First-principles data

Within harmonic transition-state theory on rev-vdW-DF2, SiH3N(C(CH3)(NCH(CH3)2))(CH(CH3)2)* → SiH2N(C(CH3)(NCH(CH3)2))(CH(CH3)2)* + H* on Ni/Si-terminated NiSi(010) (axes b < a < c) (remark: this method missed its lab check on barriers) is found to have a log10 of the reverse rate coefficient in s⁻¹ per surface site at 300 °C, for unit coverages of the reacting species of 6.0 and a log10 γ at 300 °C, γ = reaction probability per gas-surface collision of 0.0. Within r2SCAN, NbN (niobium mononitride) [Fm-3m, no. 225] (pulled along [100] under a steady isostatic pressure of 4 GPa, otherwise free to deform, stress and strain zeroed after pressurization) (remark: in r2SCAN the structure is unstable, or nearly so, even before it's strained) is found to have a volume change at 1% tensile strain of 0.7 %, a volume change at 2.5% tensile strain of 1.7 %, a volume change at 5% tensile strain of 3.2 %, a volume change at 7.5% tensile strain of 4.8 %, a volume change at 10% tensile strain of 6.4 % and a volume change at 12.5% tensile strain of 7.9 %. Within r²SCAN ΔSCF, an O atom (bonded to 1 Ti at 1.84 Å and 1 Ta at 1.92 Å with an angle of 153°; 3.5 Å from the defect's centre; 2.0 Å into the amorphous Ta2O5 from the electrode's outer plane) at interstitial H (2.4 Å into the amorphous Ta2O5 from the electrode's outer plane) in a stack of TiN(001)/a-Ta2O5/TiN(001) (+5.2 O/nm²) (remark: atoms' shifts narrowly missed their lab check; one small model of the interface; the shift's zero is unsure by a few tenths of an eV) is found to have an O 1s binding energy shift with respect to the average in defect-free amorphous Ta2O5 at 3–5.5 Å from the metal of -0.38 eV. CoFe (equiatomic iron-cobalt) [Pm-3m, no. 221] ((110)[1-11] shear loading, all other σij = 0) was studied in r2SCAN (remark: the same calculation in PBEsol missed its lab check), where its ideal shear strength (first maximum of the true stress) equals 13.5 GPa. A substitutional S impurity at the N site in α-gallium(III) nitride (charge state +1) was studied in r²SCAN + T-matrix (remark: not checked against measurements; the defect's scattering is probably a little low; a charged defect's resonance can depend on the cell's size), where its lowest phonon scattering resonance frequency (sharp or broad) from phase-shift analysis equals 4.0 THz. Within optB88-vdW on rev-vdW-DF2 geometries, an ordered monolayer of the phosphonic acid C12H27O3P (R-PO(OH)2 → RPO3H* + H*, R = dodecyl, H* on a surface anion) on pristine MgO(100) (areal density 3.79 nm⁻², 1-molecule supercell) (remark: this kind of calculation missed its lab check; such changes were mostly too negative) is found to have a coating-induced work function change Δφ from the vacuum level shift under flat-band conditions of 0.98 eV. An ordered monolayer of the carboxylic acid C5H10O2 (R-COOH → RCOO* + ½ H2, R = butyl) on clean Ta(110) (areal density 3.72 nm⁻², 2-molecule supercell) was studied in r²SCAN+rVV10 on rev-vdW-DF2 geometries (remark: this kind of calculation missed its lab check; such changes were mostly too negative; a carboxylate has bent over, and binds through its carbon too), where its overlayer-induced change in work function ΔW equals -1.52 eV. The band of the antisymmetric Ru-N stretch of N bonded to C and three Ru (2 modes per cell) at the reacting site after the step NMe2* → NMe* + CH3* (earlier: NMe2 is adsorbed alone) on clean Ru(0001) (A_cell = 1.0 nm²) was studied in r²SCAN+rVV10 (remark: such values missed their lab check in r2SCAN+rVV10; the product may have lower forms), where its harmonic wavenumber of the lowest mode in the band equals 476 cm-1 and its highest harmonic frequency in the band equals 485 cm-1. perovskite BaTiO3 with 1 Ba replaced by Bi and 1 Ti by Sc in a supercell of 8 formula units (single SQS, zero stress, space group R3m) was studied in HSE06 on r²SCAN+rVV10 geometries (remark: not checked against measurements), where its computed electronic band gap equals 4.13 eV. Within r²SCAN ΔSCF, a substitutional As impurity next to a substitutional Bi impurity in germanium-I (at the measured lattice, charge 0, atom: As with 3 Ge at 2.44 Å, part of the defect) (remark: such values missed their lab check; one k-point can split like atoms by about 0.3 eV) is found to have an As 3d BE shift referenced to the arsenic-on-germanium defect with charge +1 of -1.17 eV, an initial-state term of ΔEB(As 3d) (reference: As on the Ge site, defect charge +1) of -1.07 eV and an As 3d XPS shift due to final-state effects (referenced to arsenic substituting for germanium in the +1 charge state) of -0.10 eV. Within HSE06, P on As's site in luzonite Ga3AlAs4 [P-43m] (an ordered alloy, with the pure elements as reservoirs) (remark: not checked against measurements) is found to have a defect formation energy with EF halfway between the VBM and CBM of -0.13 eV, a stable charge state q at midgap EF of 0.00 e and a formation energy (charge 0, Fermi level at VBM) of -0.13 eV. Within r²SCAN+rVV10, a wurtzite Al0.86Sc0.14N(0001) capacitor with short-circuited Ni(111) electrodes (film: 8 cation layers, single domain, alloy ordering: zigzag minority-cation chains, electrodes: FCC Ni strained to film, interfaces: abrupt) (remark: not checked against measurements) is found to have a normal component of the zero-field polarization for the geometry of the film's central layers, measured from the centrosymmetric layered hexagonal structure of 124.0 μC cm⁻², an electric flux density at the center of the film of 124.7 μC cm⁻², a mid-film strain along the film normal, referenced to bulk with identical in-plane lattice constants of 0.1 % and an avg. out-of-plane polar cation–anion offset (bulk) of 0.56 Å. An In atom (bonded to 5 O; 3.69 Å from the defect) at an O vacancy (charge 0; the missing O was bonded to 3 In and 1 Ga; nearest metals Ga at 1.7 Å, In at 1.9 Å, In at 2.4 Å, In at 2.9 Å and In at 3.5 Å) in amorphous In-Ga-Zn oxide (In:Ga:Zn = 10:1:1) was studied in LAK on r²SCAN geometries (remark: such values missed their lab check, which had only other elements; a learned potential made the glass), where its C_Q (e²qQ/h) of ¹¹⁵In equals 159 MHz. A substitutional B impurity at the Sc site in ordered Sc0.125Al0.875N [Cm, no. 8] (ordered phase of the alloy) was studied in DD-RSH-CAM, where its 300 K emission peak width (FWHM) for capture of a CBM electron by the +1 charge state equals 0.76 eV. Within r2SCAN, Y migration by the interstitial mechanism in WN [Pm-3m] (remark: not checked against measurements) is found to have a migration barrier in all three dimensions of 6.38 eV and a transition-state solution energy of Y, highest saddle, vs. elemental bulk Y of 7.08 eV. Within r²SCAN+rVV10//rev-vdW-DF2, the reaction Pt(Cp)* + O* → Pt(cyclo[CCHCHCHCH])* + OH* on Pt(111) (remark: the same calculation in rev-vdW-DF2 missed its lab check) is found to have a reaction barrier referenced to the separately adsorbed reactants of 1.19 eV. the reaction Ni(dmap)2* → Ni(dmap)* + dmap* on Al/Ni-terminated NiAl(110) precovered with 21.9 Ni per nm² (1.64 nm² cell, dmap: 1-dimethylamino-2-propoxide) was studied in RPBE//rev-vdW-DF2 (remark: may include the slab's own magnetism; the program warned about an electronic state; DFT didn't follow the whole path), where its forward activation barrier from the adsorbed reactant equals 0.07 eV and its saddle-point energy with respect to the gaseous reactant equals -0.44 eV. Within ωB97M-V/SMD//B3LYP-D4, neutral In–As bond hydrolysis in In(OH)2(H2O)–AsH2 (InAs cluster model) in water (no added explicit waters, c(etchant) = 1 mol dm⁻³, via hydrolysis) (remark: this method missed its lab check; the metal has fewer neighbors than in many solids, so may react far more easily than its film; the metal may hold too few waters; ωB97M-V's barriers on metals are below measured ones) is found to have a gas-phase electronic contribution to the activation free energy at 25 °C of 89.7 kJ/mol, a continuum solvation term of the activation Gibbs energy ΔG‡ at 25 °C of 4.9 kJ/mol, a zero-point energy contribution to the Gibbs free energy of activation at 25 °C of -5.6 kJ/mol, a thermal correction to ΔH‡ at 25 °C (ZPE not included) of -4.6 kJ/mol and a ΔG‡ − ΔH‡ at 25 °C (entropic term, −TΔS‡) of 32.5 kJ/mol. Within r2SCAN, P at the coincidence-site interface formed by Mo(110) and wurtzite-type AlN(000-1) with N termination (areal solute density 1/0.84 nm⁻², commensurate 6:5 surface cells, θ = 19.5°, ε(AlN) = 1.4%, -0.6%) (remark: not checked against measurements; an idealized interface, with no sites tried inside the AlN) is found to have a free-surface segregation energy of a solute from a substitutional site in bulk Mo to the Mo fracture surface (negative if bound) of -2.51 eV. Within r²SCAN+rVV10, polar Pca2₁ ZrO2 with cation-site fractions of 3.12% Sr and 3.12% W (zero stress, single Zr30SrWO64 SQS, homogeneous polarization switching via Pbcm, O ions crossing the cation planes) is found to have an average displacement of the anions with respect to the cations of 0.707 Å and an effective charge of an anion over its travel of -2.03 e. a wurtzite ZnO(0001) slab between two NiAl(110) contacts held at equal potential (film thickness 8 cation planes, CsCl-structured NiAl strained in-plane to match the film, atomically sharp interfaces, single-domain state) was studied in HSE06 band edges on the r²SCAN+rVV10 line-up (remark: this method missed its lab check; carriers spilled into the film in r2SCAN+rVV10, so barriers and fields reflect a pinned band edge, not the interface), where its electron Schottky barrier height with polarization pointing away from the interface equals -0.61 eV, its electron Schottky barrier height with polarization pointing toward the interface equals 0.50 eV, its Φp (P pointing away from the interface) equals 3.15 eV and its hole barrier Φh at the interface with positive bound polarization charge equals 2.05 eV. A substitutional Rh impurity at the Ti site in ordered PbZr0.5Ti0.5O3 [R3m, no. 160] (under the most favourable growth conditions for the dopant, Δμ_Rh = -0.62 eV and Δμ_Ti = -7.84 eV relative to the elemental phases) was studied in r²SCAN with HSE06 band edges (remark: not checked against measurements), where its formation energy (charge +2, Fermi level at VBM) equals -0.79 eV, its formation energy (charge +1, Fermi level at VBM) equals -0.16 eV, its formation energy (charge 0, Fermi level at VBM) equals 0.78 eV, its formation energy (charge -1, Fermi level at VBM) equals 2.03 eV, its formation energy (charge -3, Fermi level at VBM) equals 8.90 eV and its defect formation energy with EF halfway between the VBM and CBM equals 0.09 eV. gaseous Fe(CO)3(PF3) (name: tricarbonyl(trifluorophosphine)iron) was studied in r²SCAN-D4//ωB97X-D3(BJ) (remark: not checked against measurements), where its anion VDE equals 3.37 eV. Within HSE06 at r²SCAN's lattice, a substitutional N impurity at the As site next to interstitial H in zincblende gallium(III) arsenide [F-43m, no. 216] (charge 0, C3v symmetry, local vibrational mode: the 3rd highest of 4, 2-fold degenerate) is found to have a harmonic frequency calculated in the 64-atom host supercell with one k-point of 457 cm-1.